Computed values

formula	system	functional	remark	result
an isolated pair of neutral Ca and Zn atoms	lowest electronic state found, relative to the separate atoms	scalar-relativistic Hartree-Fock	not checked against measurements	interaction energy (1.8 Å apart) 7.366 eV; interaction energy (2 Å apart) 4.541 eV; interaction energy (2.2 Å apart) 2.845 eV; interaction energy (2.4 Å apart) 1.849 eV; interaction energy (2.6 Å apart) 1.303 eV; interaction energy (2.8 Å apart) 0.828 eV
boron–silicon neutral-atom pair in isolation	head-on impact, CM-frame energies, lowest electronic state obtained	scalar-relativistic MP2	not checked against measurements	distance of closest approach (at 10 eV) 1.178 Å; distance of closest approach (at 30 eV) 0.935 Å; distance of closest approach (at 100 eV) 0.647 Å; distance of closest approach (at 300 eV) 0.4468 Å; distance of closest approach (at 1000 eV) 0.2684 Å; distance of closest approach (at 3000 eV) 0.1447 Å